DFT results

With r²SCAN-D4//ωB97X-D3(BJ), we obtain for F⁻ production by DEA to gas-phase BrF2 with BrF as the neutral fragment (remark: not checked against measurements) a minimum energy thermochemically required for the reaction at 0 K of -1.57 eV.
Calculations on N-adsorbed Ni(100) (θ = 12.5 N/nm², initially adsorbate-free surface) (periodic surface cell, 0.96 nm² in area) with r²SCAN+rVV10 (remark: a lower structure may exist; a rebuilt layer, which a real surface needn't reach; its electronic state is in doubt; the slab may be too thin; this method missed its lab check on level shifts) yield a work function Φ of 4.89 eV and a change in work function from the unmodified surface of -0.17 eV.
With ωB97X-D3(BJ), we obtain for gaseous GaH(AsH3)⁻ (doublet, anion of: (arsine)hydridogallium) a Hirshfeld charge q(Ga) of -0.58 e, a Hirshfeld charge on the terminal H atom bonded to the central Ga of -0.26 e, a Hirshfeld charge on the arsine ligand of -0.17 e, an integrated spin density on the Ga atom (Hirshfeld partitioning) of 0.71, a Hirshfeld ρ_s of the terminal H at the central Ga of 0.03 and a Hirshfeld spin population on the arsine ligand of 0.27.
With rev-vdW-DF2, we obtain for interstitial silicon just below the molybdenum (111) surface (1.9 × 10¹⁴ Si atoms/cm², most stable position in the 2.15–4.3 Å depth range) a maximal displacement magnitude among host atoms of 1.00 Å and an E_strain(host) of 4.72 eV.
With rev-vdW-DF2, we obtain for the reaction Ru(CH3)Cl3* → RuCl3* + CH3* on Ru(0001) (remark: this method puts whole depositions too far uphill) an energy of reaction with all species adsorbed separately of 0.05 eV.
With PBEsol, we obtain for the band of the bend of GeH bonded to three Ge (8 modes per cell) on SH/H-terminated Ge(100)-(2×1) (one of each per dimer, all SH on the same side of the dimer row) (computational cell 1.3 nm² in area) (remark: not checked against measurements; rough, from few k-points) a sum of the two in-plane components of the infrared intensity per cell of 4300 km/mol.
With r²SCAN+rVV10, we obtain for ZrO2 in the tetragonal P42/nmc structure with Y replacing 6.25% of the cations, charge-balanced by vacancies on 1.56% of the O sites (in-plane cell vectors of the polar phase's (111) plane scaled by -1% biaxial strain, own orientation of lowest energy, one special quasi-random Zr30Y2O63 cell) a density of 6.068 g cm⁻³ and an effective IR-active phonon frequency of 224 cm-1.
Calculations on the reaction Ga(CH3)3(g) → Ga(CH3)2* + CH3* (dissociative adsorption; Ga(CH3)2 goes to the As atom and CH3 to the Ga atom) at a threefold atom at the trench's edge and the dimer atom that it bears (bare Ga and bare As) on clean GaAs(001)(2×4)-β2 (slab model with a 2.55 nm² lateral cell) with r²SCAN+rVV10 (remark: not checked against measurements) yield an adsorption energy before reaction (negative if bound) of -0.64 eV and a reaction energy from separated reactants to product of -1.53 eV.
With CCSD(T)//ωB97X-D3(BJ), we obtain for the gas-phase dissociative ionization e⁻ + TaMeCl → TaMe + Cl⁺ + 2 e⁻ (remark: not checked against measurements; a ground state's spin is unsure) a minimum energy thermochemically required for the reaction at 0 K of 17.62 eV.
Calculations on a nearest-neighbor B_Si–O_i pair in 4H-silicon carbide (4H polytype, charge 0, spin 1/2, on the hexagonal site of Si, about C1 symmetry, nucleus: Si with 4 C at 1.82 to 1.89 Å, 1.82 Å from the atom with the most spin, mean of 2 alike) with HSE06 (remark: the isotropic part lacks core polarization) yield a Fermi-contact hyperfine coupling a for silicon-29 of 32.7 MHz and an axial spin-dipolar term b of the ²⁹Si A-tensor (A∥ = a_iso + 2b) of 0.92 MHz.
With RPBE on rescaled rev-vdW-DF2 geometries, we obtain for oxygen substituted for one aluminum atom 5.5 Å beneath the aluminum-terminated (110) surface of gamma TiAl (indexed on the four-atom unit cell, O moves off-site on relaxation) (remark: the same calculation in rev-vdW-DF2 missed its lab check on pure metals) an energy to replace one aluminum atom with oxygen, using gaseous H2O minus H2 as the source and solid aluminum as the sink of 0.86 eV.
Calculations on SiI2N(CH3)2 surface species on a NbSi2(10-12) slab with silicon termination with rev-vdW-DF2 (remark: this method missed its lab check; some starts fell apart, so it may be short-lived) yield a formation energy relative to CH4(g), NH3(g), SiH4(g), HI(g) and H2(g) of -1.79 eV.